Ba2Ca(BO3)2 (C2/m) by r²SCAN+U ΔSCF, scaled to measurement -> energy of Ce³⁺'s lowest 4f-5d absorption 3.06 eV, energy of Ce³⁺'s 5d-4f emission 2.55 eV